Relaxed structures from a DFT study of Fe on Zr's site in free-standing monolayer 1T-ZrS2

They can include metastable forms and reference structures, such as a clean host or a free molecule. Learned potentials proposed many of the starting structures, and made any amorphous part.

A slab (FeS72Zr35, net moment 4 μB), relaxed in rev-vdW-DF2:
108
Lattice="21.9866 0 0 -10.9933 19.041 0 0 0 19" pbc="T T F"
S 1.789 1.033 7.915
S 5.536 1.067 7.944
S 3.691 4.26 7.944
S 9.173 1.052 8.033
S -0.052 4.227 7.988
S 7.354 4.246 8
S 11.015 4.234 8.043
S -1.836 7.394 8.046
S 1.826 7.404 8.031
S 5.497 7.418 8.033
S 9.174 7.422 8.043
S -0.005 10.578 8.05
S -1.835 13.748 8.05
S -5.507 13.753 8.044
S -7.359 16.882 7.985
S -3.667 16.921 8.03
S 16.563 1.009 8.132
S 12.847 1.051 8.068
S 14.677 4.217 8.064
S 18.34 4.188 8.057
S 12.836 7.411 8.052
S 16.502 7.396 8.052
S -3.666 10.577 8.051
S 3.665 10.59 8.059
S 7.333 10.6 8.066
S 10.991 10.602 8.063
S 14.657 10.593 8.051
S 1.837 13.755 8.076
S 5.499 13.777 8.103
S 9.156 13.841 8.131
S 12.796 13.789 8.055
S 0.011 16.921 8.06
S 3.687 16.916 8.104
S 20.274 0.918 8.189
S 7.351 16.937 8.191
S 10.932 17.1 8.189
Zr 3.637 0.042 9.282
Zr 1.853 3.128 9.286
Zr 5.501 3.177 9.417
Zr 10.994 0 9.504
Zr 14.668 0.005 9.528
Zr -1.796 3.111 9.503
Zr 9.166 3.173 9.47
Zr 12.835 3.175 9.517
Zr 16.511 3.155 9.516
Zr -3.65 6.322 9.5
Zr 0.006 6.318 9.488
Zr 3.655 6.34 9.478
Zr 10.999 6.35 9.496
Zr 14.67 6.344 9.501
Zr 7.331 6.352 9.469
Zr -5.496 9.52 9.501
Zr -1.836 9.508 9.503
Zr 1.825 9.512 9.49
Zr 5.496 9.52 9.503
Zr 9.168 9.528 9.515
Zr 12.829 9.533 9.5
Zr -7.342 12.717 9.499
Zr -3.676 12.698 9.502
Zr -0.005 12.691 9.509
Zr 3.662 12.689 9.536
Zr 7.338 12.7 9.524
Zr 10.987 12.722 9.515
Zr -9.196 15.927 9.499
Zr -5.518 15.888 9.484
Zr -1.843 15.866 9.49
Zr 1.826 15.868 9.537
Fe -10.994 19.038 9.501
Zr -3.674 19.037 9.479
Zr 5.49 15.865 9.587
Zr 9.137 15.912 9.717
Zr 7.357 19 9.716
S 0.063 1.941 10.813
S 3.643 2.102 10.811
S -9.281 18.124 10.81
S 7.306 2.126 10.902
S 10.983 2.121 10.947
S 1.838 5.2 10.872
S -1.804 5.252 10.946
S 5.494 5.264 10.902
S 9.156 5.287 10.93
S -3.664 8.448 10.95
S 0.002 8.438 10.941
S 3.66 8.44 10.939
S 7.328 8.451 10.946
S -5.51 11.645 10.949
S -3.685 14.824 10.939
S -7.347 14.853 10.943
S -5.572 18.032 10.87
S -1.854 17.99 10.939
S 14.662 2.121 10.975
S 18.353 2.158 11.015
S 12.83 5.294 10.955
S 16.502 5.288 10.957
S 10.999 8.464 10.954
S 14.661 8.465 10.951
S -1.844 11.63 10.952
S 1.819 11.619 10.963
S 5.497 11.624 10.972
S 9.167 11.637 10.973
S 12.83 11.647 10.955
S -0.022 14.807 10.963
S 3.641 14.795 11.006
S 11.046 14.815 11.013
S 1.822 17.99 10.974
S 7.304 14.781 11.059
S 5.46 17.975 11.06
S 9.206 18.009 11.085

A slab (FeS72Zr35, charge -1, net moment 5 μB), relaxed in rev-vdW-DF2:
108
Lattice="21.9866 0 0 -10.9933 19.041 0 0 0 19" pbc="T T F"
S 5.485 1.044 8.03
S 9.159 1.047 8.041
S 12.83 1.047 8.045
S 16.501 1.044 8.037
S -0.001 4.235 8.042
S 3.648 4.228 8.029
S 7.33 4.232 8.022
S 10.994 4.229 8.03
S 14.659 4.23 8.025
S 18.339 4.227 8.033
S 5.488 7.409 8.041
S 9.16 7.408 8.031
S 12.827 7.407 8.031
S 16.499 7.408 8.042
S 7.323 10.587 8.047
S 10.993 10.58 8.03
S 14.663 10.586 8.045
S 9.156 13.768 8.04
S 12.83 13.769 8.038
S -7.325 16.921 8.046
S 1.773 1.022 8.063
S 20.212 1.022 8.069
S -1.822 7.406 8.059
S 1.822 7.406 8.058
S -3.658 10.584 8.06
S 0 10.581 8.069
S 3.658 10.584 8.062
S -5.492 13.76 8.064
S -1.831 13.752 8.072
S 1.833 13.752 8.074
S 5.491 13.762 8.068
S -3.669 16.914 8.062
S 0.001 16.916 8.063
S 3.671 16.915 8.068
S 7.325 16.921 8.052
S 10.992 16.992 8.07
Zr 3.591 -0.001 9.49
Zr 7.301 0 9.495
Zr 10.993 0 9.5
Zr 14.686 0 9.502
Zr 18.394 0.001 9.496
Zr -1.796 3.11 9.493
Zr 1.795 3.11 9.488
Zr 5.474 3.16 9.455
Zr 9.154 3.168 9.478
Zr 12.832 3.168 9.48
Zr 16.511 3.162 9.461
Zr -3.65 6.322 9.495
Zr 0.001 6.321 9.527
Zr 3.651 6.323 9.494
Zr 7.32 6.343 9.478
Zr 10.994 6.347 9.48
Zr 14.666 6.344 9.479
Zr -5.496 9.52 9.499
Zr -1.834 9.511 9.518
Zr 1.833 9.511 9.519
Zr 5.497 9.52 9.501
Zr 9.16 9.529 9.484
Zr 12.827 9.53 9.484
Zr -7.342 12.718 9.501
Zr -3.673 12.698 9.522
Zr 0 12.694 9.527
Zr 3.673 12.697 9.525
Zr 7.343 12.718 9.502
Zr 10.992 12.719 9.467
Zr -5.52 15.881 9.533
Zr -1.84 15.873 9.523
Zr 1.839 15.873 9.525
Zr 5.517 15.88 9.539
Zr 9.195 15.932 9.5
Zr 12.788 15.929 9.496
Fe -10.993 19.038 9.492
S 0.002 2.047 10.917
S 3.667 2.118 10.938
S 7.32 2.125 10.93
S 10.993 2.125 10.939
S 14.666 2.126 10.936
S 18.321 2.119 10.944
S 5.499 5.277 10.93
S 9.16 5.288 10.931
S 12.827 5.289 10.932
S 16.487 5.278 10.933
S 7.335 8.457 10.941
S 10.994 8.462 10.935
S 14.652 8.457 10.94
S 9.173 11.638 10.939
S 12.815 11.638 10.938
S 10.994 14.808 10.948
S -9.221 18.02 10.919
S 9.222 18.019 10.922
S -1.836 5.27 10.955
S 1.836 5.27 10.953
S -3.671 8.453 10.954
S 0 8.457 10.969
S 3.671 8.452 10.954
S -5.508 11.633 10.957
S -1.836 11.632 10.972
S 1.835 11.632 10.973
S 5.508 11.633 10.959
S -7.347 14.816 10.96
S -3.668 14.812 10.974
S -0.001 14.813 10.974
S 3.667 14.811 10.978
S 7.348 14.815 10.964
S -5.512 17.998 10.956
S -1.838 17.996 10.955
S 1.835 17.995 10.958
S 5.511 17.998 10.962

A slab (FeS72Zr35, charge -2, net moment 4 μB), relaxed in rev-vdW-DF2:
108
Lattice="21.9866 0 0 -10.9933 19.041 0 0 0 19" pbc="T T F"
S 1.788 1.036 8.041
S 5.486 1.036 8.028
S 9.159 1.036 8.035
S 12.829 1.036 8.035
S 16.502 1.036 8.029
S 20.199 1.037 8.042
S 3.648 4.238 8.019
S 7.325 4.229 8
S 10.994 4.224 8
S 14.663 4.229 8.001
S 18.339 4.238 8.019
S 0 4.252 8.029
S 5.481 7.415 8.032
S 9.156 7.41 8.004
S 12.831 7.41 8.004
S 16.506 7.416 8.032
S 7.315 10.592 8.04
S 10.994 10.585 8.013
S 14.672 10.592 8.04
S 9.152 13.77 8.045
S 12.836 13.77 8.045
S -1.817 7.415 8.068
S 1.818 7.415 8.068
S -3.65 10.59 8.074
S 0.001 10.586 8.092
S 3.651 10.59 8.074
S -5.485 13.765 8.082
S -1.829 13.752 8.098
S 1.83 13.752 8.098
S 5.486 13.765 8.082
S -7.326 16.914 8.057
S -3.671 16.905 8.08
S 0.001 16.905 8.077
S 3.673 16.905 8.08
S 7.327 16.915 8.057
S 10.994 16.977 8.081
Zr 5.459 3.149 9.437
Zr 16.526 3.15 9.438
Zr 10.994 6.344 9.445
Zr 3.542 0 9.499
Zr 7.28 0 9.5
Zr 10.994 0 9.5
Zr 14.709 0 9.5
Zr 18.446 0 9.501
Fe 21.983 0 9.5
Zr -1.784 3.09 9.477
Zr 1.783 3.088 9.476
Zr 9.149 3.161 9.45
Zr 12.837 3.161 9.45
Zr -3.645 6.314 9.492
Zr 0.001 6.309 9.54
Zr 3.645 6.313 9.492
Zr 7.316 6.339 9.454
Zr 14.671 6.34 9.455
Zr -5.496 9.521 9.5
Zr -1.833 9.509 9.539
Zr 1.834 9.509 9.539
Zr 5.497 9.52 9.5
Zr 9.16 9.532 9.461
Zr 12.827 9.532 9.461
Zr -7.348 12.728 9.507
Zr -3.677 12.702 9.545
Zr 3.678 12.702 9.545
Zr 7.349 12.727 9.507
Zr 10.993 12.732 9.46
Zr -1.844 15.88 9.549
Zr 1.844 15.88 9.549
Zr -9.21 15.951 9.524
Zr 9.21 15.952 9.523
Zr 0 12.697 9.555
Zr -5.533 15.892 9.562
Zr 5.534 15.891 9.563
S 0 2.064 10.919
S 3.667 2.126 10.942
S 7.322 2.136 10.92
S 10.994 2.136 10.923
S 14.665 2.136 10.92
S 18.32 2.127 10.943
S 5.508 5.276 10.918
S 9.164 5.289 10.902
S 12.823 5.289 10.902
S 16.479 5.276 10.918
S 7.343 8.451 10.926
S 10.994 8.455 10.908
S 14.644 8.451 10.926
S 9.176 11.625 10.933
S 12.811 11.625 10.933
S -1.842 5.271 10.955
S 1.842 5.27 10.955
S -3.678 8.449 10.96
S 3.679 8.449 10.96
S 0 8.456 10.987
S -5.512 11.626 10.968
S -1.837 11.631 10.996
S 1.838 11.631 10.996
S 5.513 11.626 10.968
S -7.345 14.803 10.981
S -3.669 14.812 10.999
S 0.001 14.817 11
S 3.67 14.812 10.999
S 7.346 14.803 10.981
S 10.994 14.789 10.971
S -9.205 18.005 10.957
S -5.508 18.005 10.971
S -1.835 18.005 10.965
S 1.836 18.005 10.965
S 5.508 18.005 10.971
S 9.205 18.005 10.959
